DFT results

Within RPBE on r2SCAN geometries, Sb impurity in Rh (Fm-3m, cubic) (remark: the same calculation in r2SCAN missed its lab check on differences between solutes) is found to have an activation energy for vacancy-mediated diffusion at equilibrium, referenced to the most stable site of 3.11 eV. Within RPBE on r2SCAN geometries, dissolved Mg in Zr (P63/mmc) (remark: the same calculation in r2SCAN missed its lab check on differences between solutes) is found to have an activation energy for vacancy-mediated diffusion at equilibrium, referenced to the most stable site of 2.75 eV. Within RPBE on r2SCAN geometries, Os impurity in Hf (P63/mmc, hexagonal) (remark: the same calculation in r2SCAN missed its lab check on differences between solutes) is found to have an activation energy for vacancy-mediated diffusion at equilibrium, referenced to the most stable site of 3.01 eV. Au impurity in Re (P63/mmc, hexagonal) was studied in PBEsol on r2SCAN geometries (remark: the same calculation in r2SCAN missed its lab check on differences between solutes), where its activation energy for vacancy-mediated diffusion at equilibrium, referenced to the most stable site equals 5.15 eV. Sc impurity in Au (Fm-3m, cubic) was studied in RPBE on r2SCAN geometries (remark: the same calculation in r2SCAN missed its lab check on differences between solutes), where its activation energy for vacancy-mediated diffusion at equilibrium, referenced to the most stable site equals 1.13 eV.